First-principles data

Compound & Symmetry & System & Functional & Result \\
\hline
MoWSe4 & - & two-dimensional crystal, lattice fixed to that of WMoS4 & PBE & average nearest-neighbor distance 2.521 angstrom; geometric thickness (center to center of the outermost atoms) 3.450 angstrom; mean Se-site bond distance (CN = 3) 2.522 angstrom \\
ZnCd2MgTe4 & No. 8 & strained +1.5% in shear between [100] and [010] & r2SCAN & average nearest-neighbor distance 2.736 angstrom; distance from zinc to the closest atom in its first coordination shell 2.655 angstrom; maximum first-shell bond length around zinc 2.708 angstrom \\
CoTiGe & No. 189 & +1.5% (0001) biaxial strain, out-of-plane dimension fixed & PBE & average nearest-neighbor distance 2.495 angstrom; distance from germanium to the closest atom in its first coordination shell 2.420 angstrom; maximum first-shell bond length around germanium 2.694 angstrom \\
CoNiSi4 & P4/mmm & -3.6% biaxial strain in the (001) plane, other dimensions held & PBE & average nearest-neighbor distance 2.265 angstrom; distance from silicon to the closest atom in its first coordination shell 2.261 angstrom; maximum first-shell bond length around silicon 2.741 angstrom \\
SnPd3 & No. 187 & +2.4% (0001) biaxial strain, out-of-plane dimension fixed & LDA & average nearest-neighbor distance 2.708 angstrom; distance from palladium to the closest atom in its first coordination shell 2.688 angstrom; maximum first-shell bond length around palladium 3.076 angstrom \\
Gd3CSb & Pm-3m & +6.75% shear strain between [110] and [001] & PBE & average nearest-neighbor distance 2.653 angstrom; distance from antimony to the closest atom in its first coordination shell 3.404 angstrom; maximum first-shell bond length around antimony 3.570 angstrom \\
TiCl3 & - & two-dimensional crystal & PBE & average nearest-neighbor distance 2.427 angstrom; geometric thickness (center to center of the outermost atoms) 2.811 angstrom; lattice parameter a 6.097 angstrom; mean Ti-site bond distance (CN = 6) 2.427 angstrom \\
Bi3SbS3Te3 & - & two-dimensional crystal, under an in-plane biaxial strain of -1% & PBE & average nearest-neighbor distance 2.912 angstrom; geometric thickness (center to center of the outermost atoms) 7.283 angstrom; distance from tellurium to the closest atom in its first coordination shell 2.993 angstrom; maximum first-shell bond length around tellurium 3.050 angstrom \\
ZrAl2SrO6 & No. 155 & lattice fixed to that of SrAl2TiO6 & PBE & average nearest-neighbor distance 1.964 angstrom; mean Zr-site bond distance (CN = 3) 2.061 angstrom \\
SbTe2 & - & two-dimensional crystal & PBEsol & average nearest-neighbor distance 2.966 angstrom; geometric thickness (center to center of the outermost atoms) 3.693 angstrom; lattice parameter a 4.020 angstrom; mean Sb-site bond distance (CN = 6) 2.966 angstrom \\
ZrSiO4 & No. 113 & lattice fixed to that of GeSiO4 & PBEsol & average nearest-neighbor distance 1.746 angstrom; mean Zr-site bond distance (CN = 6) 1.973 angstrom \\
InAlPBi & R3m & -4.5% biaxial strain in the (0001) plane, other dimensions held & PBEsol & average nearest-neighbor distance 2.444 angstrom; distance from phosphorus to the closest atom in its first coordination shell 2.322 angstrom; maximum first-shell bond length around phosphorus 2.519 angstrom \\